## Al2CoRu(110) surface (P4/mmm), 10.3-Å-thick slab
DFT-LDA results
density of states within about 0.2 eV of the Fermi level: 0.858 states/eV per atom

## SnGeSi8C10 (Pm)
DFT (PBEsol) results
volume: 11.1 Å³ per atom

## TiSnO4 (I-4m2), (100) surface, 5.7 Å film
DFT-LDA results
electron affinity: 4.54 eV

## GeSi3 (P-4m2), Ga substituting for Ge, 1 in 8
DFT (PBEsol) results
remark: doubtful
mean distance from the doped site to its 4 nearest neighbours: 2.399 Å

## Mn4NbTa (F-43m), Va_{Nb}[0], 24-atom simulation cell
r2SCAN meta-GGA results
density of states within about 0.4 eV of the Fermi level: 0.961 states/eV per atom
spin polarisation near the Fermi level: 35.77 %
largest spin moment on one atom: 1.804 μB

## HfC (I4/mmm), under +0.5% of biaxial strain in the (001) plane
DFT (PBEsol) results
lattice constant a: 3.272 Å
lattice constant c: 4.596 Å

## CoNi2Al3 (P-3m1)
DFT (PBEsol) results
lattice constant a: 4.031 Å
lattice constant c: 4.941 Å

## wurtzite GaSb(11-20) surface (P6_3mc), 8.6-Å-thick slab
PBEsol+D3 results
electron affinity: 3.72 eV
observed: GaSb (cubic, F-43m): electron affinity 4.06 eV (300 K)